SnTeS4 in P-1 was studied in GW (G0W0 from r2SCAN), where its calculated band gap equals 1.27 eV. Within mBJ, PdGeS in Pca2₁ (+0.75% biaxial strain in the (010) plane) is found to have a calculated band gap of 0.31 eV. Within HSE06, Ir₅Ni₃ in I4̄m2 (-2.4% biaxial strain in the (001) plane) is found to have a calculated band gap of 0.00 eV. Within r2SCAN, In4N2PAs in Pm is found to have a calculated band gap of 0.00 eV. Within r2SCAN, SrCaMg₄Al₄N₈ in P1 is found to have a calculated band gap of 2.93 eV. Ag₄Fe₂Sn₂Se₇S in Pm (at 4 GPa) was studied in LDA, where its calculated band gap equals 0.00 eV. Y₃Hg₄Al₂ in C2/m (on the lattice of Y3Zn4Al2) was studied in HISS, where its calculated band gap equals 0.00 eV. CuGeNS in R3m was studied in HSEsol, where its calculated band gap equals 0.00 eV. LiFeSe₂ in I4̄2d was studied in HSE06 (remark: not the ground state), where its calculated band gap equals 0.00 eV. MnFe₆Al₅ in Cmmm (-3% biaxial strain in the (001) plane, other dimensions held) was studied in PBEsol, where its calculated band gap equals 0.00 eV. Within r2SCAN+D4, C6Cl2N2S4 in P21/c (at 6 GPa) is found to have a calculated band gap of 0.42 eV. Sr2IrPtSi2 in P-4m2 was studied in HSE06, where its calculated band gap equals 0.00 eV. HgCdZn₂TeSe₃ in Pm was studied in PBEsol+U, where its calculated band gap equals 0.00 eV. Ti₂Co₄NiIr in P4/mmm (on the lattice of Ti2Co4IrPt) was studied in PBEsol, where its calculated band gap equals 0.00 eV. Y₄Hf₃Zr₃O₁₈ in Cm was studied in HSE06, where its calculated band gap equals 4.49 eV. C₂H₆N₁₀O₂ in P1̄ (-2% biaxial strain in the (001) plane) was studied in HSE06+D3, where its calculated band gap equals 4.67 eV.